Task: estimate the r²SCAN with HSE06 band edges result for La on Hg's site in Cu2HgSiS4 (space group Pmn21) (in the growth that favours it most) (remark: further charges may be stable).
Answer: defect formation energy with EF halfway between the VBM and CBM 1.45 eV

Task: estimate the HSE06 result for Be on the B site (Be_B) in Sr6YAl(BO3)6 (space group R-3) (remark: further charges may be stable).
Answer: transition level (+1/-1) above Ev 1.35 eV and transition level (+1/-1) below Ec 5.47 eV